| compound | space group | case | measured | method | remark | result |
|---|---|---|---|---|---|---|
| ZnGa2S2TeSe | P1 | - | - | DD-RSH-CAM | - | calculated band gap E_g 2.63 eV |
| PtTa2Se6 | C2/m | two-dimensional (2D) nanosheet, 1 layer | - | r2SCAN+rVV10 | - | cleaving energy 0.36 J m-2 |
| Sr2NiPdIn2 | Pmn2_1 | - | - | DFT (r2SCAN) | - | average distance from Ni to its 9 nearest neighbors 3.024 Å |
| CaAl2Si2-type BaMg2As2 | - | (11-20) slab, 11.2 Å film | - | hybrid DFT (HSE06) | - | surface formation energy 0.72 J m-2 |
| ordered W0.5Mo0.5S0.5Se1.5 | Pmc2_1 | - | - | rVV10 | - | m_h* (harmonic average over directions) 0.912 m₀; G_H 33.02 GPa; E_Hill 81.67 GPa; Poisson's ratio (Hill) 0.237 |
| AlN (aluminum nitride) | Fm-3m | iron substitutional on aluminum, 1 in 16 | - | DFT (PBEsol) | - | M_tot per cell 1 μ_B; maximum atom-resolved spin moment 0.842 μ_B |
| Au5Ni4 | I4/mmm | - | - | DFT (PBEsol) | - | E_form 0.09 eV per atom |
| AuCu4 | Immm | (010) slab, 3.5 Å film | Cu0.8Au0.2 (alloy): mean surface energy 1.16 J/m² (1123 K) | r2SCAN+D4 | - | surface formation energy 1.82 J m-2 |
| Ti2Cu3Al | P6_3/mmc | (10-10) slab, 12.8 Å film | - | MACE-MPA-0 (machine-learned potential) | - | surface formation energy 1.71 J m-2 |
| AlTe (aluminum monotelluride) | C2/m | two-dimensional (2D) nanosheet, 2 layers | - | HSE06@PBE | - | EA 2.97 eV |
| La3YSb4 | Cmmm | neutral interstitial oxygen, 32-atom cell, from the pure elements | - | WC | doubtful: it includes the strain energy of another functional's geometry | defect formation enthalpy ΔH_f -2.89 eV |
| RaTe (radium telluride) | Fm-3m | (110) slab, 12.6 Å film | - | PET-MAD-S 1.6 (machine-learned potential) | - | surface formation energy 0.51 J m-2 |
| MgCrPd6 | P4/mmm | - | - | DFT (r2SCAN) | - | cell length a 3.904 Å; c 7.846 Å |
| HfTiNbN3 | P3m1 | (11-20) slab, 9.3 Å film | - | hybrid DFT (HSE06) | doubtful: it includes the strain energy of another functional's geometry | surface formation energy 2.46 J m-2 |
| LaRh6Sn4 | P-6m2 | - | - | hybrid DFT (HSE06) | - | E_form -0.76 eV per atom |
| RuIrCuAl | P4mm | (110) slab, 6.1 Å film | - | DFT (r2SCAN) | - | workfunction 4.91 eV |